First-principles data

interstitial H near the interface of orthorhombic Hf0.5Zr0.5O2(100) on amorphous Al2O3, 6.5 Å into the orthorhombic Hf0.5Zr0.5O2 from interface 1, bonded to 1 O at charge +1, bonded to 1 Hf + 1 Zr at charge -1 | r2SCAN (remark: one site in one model; its depth differs with its charge; the same calculation in HSE06 missed its lab check) | thermodynamic transition level (+1/-1) with respect to the valence band maximum of orthorhombic Hf0.5Zr0.5O2: 3.21 eV
oxygen vacancy with an added nitrogen atom near the interface of orthorhombic Hf0.5Zr0.5O2(100) deposited on amorphous SiO2, 0.3 Å from interface 1, on the orthorhombic Hf0.5Zr0.5O2 side | TASK (remark: one site in one model; a metastable level in HSE06; the passivant doesn't stay bonded at the defect; includes a wider rearrangement of the stack; the same calculation in HSE06 missed its lab check) | thermodynamic transition level (+4/+3) with respect to the valence band maximum of orthorhombic Hf0.5Zr0.5O2: 0.68 eV